Calculated properties

- quartz (silicon(IV) oxide) (space group P3$_{2}$21), As-Zr pair (As$_{Si}$–Zr$_{Si}$), charge 0, spin 1/2, about C1 symmetry, nucleus: O with 1 Si at 1.63 Å, 1 As at 1.86 Å and 1 Zr at 2.84 Å, 1.86 Å from the atom with the most spin: r2SCAN on HSE06 geometries (remark: this charge is never the stable one; in a test radical the isotropic part was over 25% off the all-electron value) isotropic ¹⁷O HFCC -134 MHz, uniaxial hyperfine constant b of the oxygen-17 nucleus (A∥ = a + 2b) -39.3 MHz
- monoclinic HfO2 (space group P21/c), S on O's site next to Ti on Hf's site, charge -2, spin 1, on the O site with 3 Hf at a mean 2.08 Å, about C1 symmetry, nucleus: Hf with 6 O at 2.05 to 2.32 Å and 1 S at 2.36 Å, 4.42 Å from the atom with the most spin: r2SCAN on HSE06 geometries (remark: hardly checked against measurements for such a metal; the isotropic part lacks core polarization) A$_{iso}$(¹⁷⁷Hf) 5.17 MHz, ¹⁷⁷Hf anisotropic hyperfine parameter b (A∥ = a + 2b) 0.26 MHz